DFT results

## TaN(001)/a-Al2O3/TaN(001) stack with 4.8 extra O atoms per nm², O atom (bonded to 1 Si at 1.69 Å, 1 Al at 1.84 Å and 1 Ta at 2.23 Å; bonded to the added Si; 2.1 Å into the amorphous Al2O3 from the electrode's outer plane) at Si on Al's site (2.9 Å into the amorphous Al2O3 from the electrode's outer plane) in a stack
LAK ΔSCF on r2SCAN geometries results
remark: atoms' shifts narrowly missed their lab check; one small model of the interface; the stack has a lower, rebuilt form; the oxide's binding energies are probably too high
O 1s XPS peak position in binding energy (E_F = 0, calibrated to one measured peak): 532.71 eV

## H/Si(100)-(2×1) with H-Si-Si-H dimers, etch step (*Si)2(*SiH)SiH → the surface without it + SiH2(g) (SiH2 leaving, with its neighbour's H), A_cell = 1.18 nm²
HSE06-D3(BJ)//r2SCAN+rVV10 results
remark: for the first to leave a perfect terrace; its k-points omit Γ, so the gap may be too wide
theoretical gap between the highest occupied and lowest unoccupied levels of the thin slab, surface states included, after the step and loss of any gaseous product: 1.08 eV
highest occupied eigenvalue of the reacted slab, referenced to the vacuum level, with no gas-phase products present: -5.36 eV
lowest unoccupied orbital energy ε_LUMO of the slab relative to E_vac (post-step, any volatile product removed): -4.28 eV

## bare (-111) surface of the monoclinic polymorph of ZrO2, ordered monolayer of the thiol C12H23F3S (R-SH → RS* + H*, R = 12,12,12-trifluorododecyl, H* on a surface anion)
BEEF-vdW on rev-vdW-DF2 geometries results
remark: not checked against measurements; a small difference, which magnifies errors; at one density or more, protons moved, so the layer isn't quite the equation's product
differential reaction energy per molecule from 2.25 to 4.51 molecules/nm² (negative = favorable): -0.2 eV

## [Cd(C2H8N2)2(H2O)2]²⁺ complex in water, distorted octahedral, singlet, ligand bound by 4 amine N; ligand, in any protonation state: ethylenediamine
ωB97M-V/SMD//B3LYP-D4 with no outer waters results
IAO net charge q(Cd): 1.50 e
mean intrinsic atomic orbital charge per ethylenediamine ligand: 0.21 e
⟨q_IAO⟩ of the H₂O ligands: 0.04 e
IAO charge on the most positive H: 0.423 e

## third transition state in the aqueous cleavage of the Si-O bond of Si(NH2)3-OSiH3 (a cluster model of silicon oxynitride) by water (helped by NH3), 3 further explicit waters, etchant at 1 mol/L, associative path; at this point: Si-O breaks
ωB97M-V/SMD//B3LYP-D4 results
Si-O WBO (bond to leaving group): 0.17
intrinsic atomic orbital partial charge on the central silicon atom: 1.78 e
IAO charge q(O) of the leaving atom: -1.04 e

## cubic ruthenium aluminide (space group No. 221), Ge randomly substituted for Al, 24% of Al sites, equivalent to 11.8 per 100 total lattice sites
GGA-PBEsol results
mass per unit volume: 8.71 g/cm3
(V − V_perfect)/V_perfect at equal number of lattice sites (uncertainty ≥ 0.5 pp): 0.3 %

## bixbyite indium(III) oxide (space group No. 206), vacancy-mediated Sc diffusion on the In sublattice, path: the lowest for long-range travel, charge -3
HSE results
remark: not checked against measurements
activation energy for migration: 2.23 eV

## subsurface interstitial O under the Sc-terminated ScSi(010) surface, axes c < a < b, 1.7 O atoms/nm², most stable site 2.15 to 4.3 Å deep
rev-vdW-DF2 results
remark: run without spin, though it may be magnetic
ν_min(O) (lowest of 3 modes, fixed host): 339 cm^-1
middle of the three vibrational frequencies of O (host atoms fixed): 357 cm^-1
highest of the three vibrational frequencies of O (host atoms fixed): 399 cm^-1

## bare W(110), ordered monolayer of the thiol C7H8S (R-SH → RS* + ½ H2, R = benzyl)
BEEF-vdW on rev-vdW-DF2 geometries results
remark: not checked against measurements; a small difference, which magnifies errors
differential reaction energy per molecule from 3.54 to 4.04 molecules/nm² (negative = favorable): 0.3 eV
differential reaction energy per molecule from 4.04 to 4.72 molecules/nm² (negative = favorable): -3.7 eV

## the first intermediate in the aqueous cleavage of the Ti-O bond of TiF3-OTi(OH)3 (a cluster model of TiO2) by HCl, 3 further explicit waters, etchant at 1 mol/L, its parts already together, a path on which the metal first binds the new group; at this point: with the bond whole and a new group other than water on the metal
ωB97M-V/SMD//B3LYP-D4 results
Wiberg bond index of the newly formed Ti–Cl bond: 0.49

## amorphous InGaZnO4 with 6.9 OH per nm², band of the O-H stretch of hydrogen-bonded OH bonded to Ga and In (the higher in wavenumber of 2 such; one mode per cell) at the reacting site before the step O-SiH2(NEt2)* + H2O → O-SiH2(OH)* + HNEt2 (earlier: SiH2(NEt2)2 binds at O-H and loses NEt2 as HNEt2), 1.2 nm² cell
r2SCAN+rVV10 results
remark: not checked against measurements; one small patch, and a learned potential made the glass
IR intensity per cell with the field normal to the surface: 11 km/mol

## H at an interstitial site near the interface between (11-20)-oriented 4H-SiC and its SiO2 overlayer, d = 2.2 Å from interface 1 into a-SiO2, bonding: 1 O (q = +1), 1 O (q = -1)
HSE results
remark: one site in one model; one charge is only metastable; includes a wider rearrangement of the stack; the defect moves or rebonds away from this site; the H stays a proton, with its electrons on the stack's own atoms; its depth differs with its charge; this method missed its lab check; includes rebonding
Franck–Condon level for 0 → +1 above the valence band top of 4H-SiC: 1.08 eV
structural relaxation energy after vertical charging, q = 0 to q = +1: 2.71 eV
mass-weighted atomic displacement on charge capture or emission, ΔQ (+1/0): 9.5 amu^½ Å

## a bilayer of HfSSe (S-Hf-Se from the bottom) on GaSe in AbbA AcB stacking, sites lettered from the bottom, anions in capitals, strained to a common lattice
rev-vdW-DF2 results
remark: not checked against measurements; sensitive to the choice of valence shells
stacking energy relative to AbbA BaC: 57.41 meV per unit cell
interlayer gap Δz between the interfacial atomic planes: 3.662 angstrom

## aniline adsorbed on GaN(10-10), with one OH on each top Ga and one H on each top N, molecular adsorbate, areal density 1.01 nm⁻²
r2SCAN+rVV10 results
shortest donor-H-to-acceptor distance in O-H···N hydrogen bonds from the surface: 1.83 angstrom
largest change in N–H bond distance upon adsorption: 0.014 angstrom

## transfer of one CH3CH(CH2)CH3 ligand from adsorbed Al(CH3CH(CH2)CH3)2(Me-amd) to the Al/Sc-terminated Al3Sc(111) surface to leave adsorbed Al(CH3CH(CH2)CH3)(Me-amd), Me-amd: N,N'-dimethylacetamidinate
harmonic transition-state theory on r2SCAN+rVV10//rev-vdW-DF2 results
remark: the same calculation in rev-vdW-DF2 missed its lab check on barriers
log10 of the probability of reaction per surface impingement from the gas at 300 °C: -1.1

## bilayer of H-MoSeTe (Se-Mo-Te from the bottom) on H-MoSeTe (Te-Mo-Se from the bottom) sliding from AbA BcB to AbA CaC stacking, stacking sequence read from the bottom up, capital letters denote anions
r2SCAN+rVV10 results
remark: not checked against measurements
barrier height per unit area along the sliding path: 1.805 meV/Å^2
maximum interfacial shear stress between the sliding layers: 461 MPa
2D elastic stiffness constant C11 of the monolayer: 104.8 N/m
2D elastic stiffness constant C12 of the monolayer: 23.0 N/m